Calculated properties

Q: What does PBE+D3 give for GeSi3C3Sn [P3m1] (remark: doubtful: it includes the strain energy of another functional's geometry)?
A: The enthalpy of formation is 0.46 eV atom⁻¹.